gas-phase ion-pair formation e⁻ + AlHMeCl → AlMeCl⁺ + H⁻ + e⁻; CCSD(T)//ωB97X-D3(BJ) (remark: not checked against measurements); Eth (thermochemical, 0 K) 9.82 eV
gas-phase dissociative ionization e⁻ + Hf(OEt)2 → Hf(OEt) + OEt⁺ (rearranged) + 2 e⁻; B2GP-PLYP-D3(BJ)//ωB97X-D3(BJ) (remark: not checked against measurements); Eth (thermochemical, 0 K) 11.58 eV
reaction Al(O2CH)3(g) + e⁻ → Al(O2CH)2(g) + O2CH⁻(g); PBE0-D3(BJ)//ωB97X-D3(BJ) (remark: not checked against measurements); Eth (thermochemical, 0 K) 2.38 eV
gas-phase dissociative electron attachment e⁻ + Ta(O)Me2 → Ta(O)Me + CH3⁻; B2GP-PLYP-D3(BJ)//ωB97X-D3(BJ) (remark: not checked against measurements); Eth (thermochemical, 0 K) 3.40 eV
gas-phase dissociative electron attachment e⁻ + SiH3(OMe) → SiH2(OMe)⁻ + H; B2GP-PLYP-D3(BJ)//ωB97X-D3(BJ) (remark: not checked against measurements); Eth (thermochemical, 0 K) 2.67 eV
gas-phase reaction e + AlCl2(OH) → OH⁺ + AlCl2 + 2e; r2SCAN-D4//ωB97X-D3(BJ) (remark: not checked against measurements); Eth (thermochemical, 0 K) 18.21 eV
dissociative electron attachment to gas-phase InFCl2 yielding InCl2⁻ + F; PBE0-D3(BJ)//ωB97X-D3(BJ) (remark: not checked against measurements); Eth (thermochemical, 0 K) 1.09 eV
gas-phase dissociative ionization e⁻ + AlEt → Al⁺ + C2H5 + 2 e⁻; CCSD(T)//ωB97X-D3(BJ) (remark: not checked against measurements); Eth (thermochemical, 0 K) 8.74 eV